Simulation summary

Task: estimate the r2SCAN result for PdB (space group I41/amd).
Answer: mean atomic volume 10.6 A^3/atom

Task: estimate the SevenNet-0 (machine-learned potential) result for Hf2VAu (space group No. 123).
Answer: mean atomic volume 18.8 A^3/atom

Task: estimate the PBEsol result for Cu2TeF6 (space group No. 162).
Answer: mean atomic volume 13.4 A^3/atom

Task: estimate the HSE06 result for YRhPtZn (space group No. 216).
Answer: E_form -0.90 eV atom⁻¹

Q: What does r²SCAN+rVV10 give for Zr3Se4Te2 (space group No. 164)?
A: The ρ is 5.687 g cm⁻³, the average nearest-neighbor distance ⟨d_NN⟩ is 2.737 Å, the a is 3.850 Å, the c lattice constant is 19.21 Å and the mean bond length between the Zr site and its 6 nearest neighbours is 2.763 Å.

Q: What does HSE06 give for AuAlS2 (space group C2/c) (-1.5% biaxial strain in the (001) plane)?
A: The theoretical energy band gap is 1.49 eV.

Q: What does PBEsol give for SiSe2 (space group No. 122)?
A: The bulk elastic modulus is 23 GPa.

Task: estimate the LDA result for Ca3ZnO4 (space group No. 65) (under uniaxial strain of -0.8% in the [001] direction).
Answer: mean atomic volume 12.1 A^3/atom

Task: estimate the HSE06 result for LaAuN (space group P4/nmm).
Answer: bulk elastic modulus 114 GPa

Q: What does PBEsol give for HgZn3Se2Te2 (space group No. 6)?
A: The mean atomic volume is 26.6 A^3/atom.

Q: What does PBEsol+DMFT give for MgScNi (space group No. 107)?
A: The theoretical energy band gap is 0.00 eV.

Q: What does PBEsol give for Na4Ca4AsP3 (space group No. 215)?
A: The CBM effective mass is 0.54 m_e.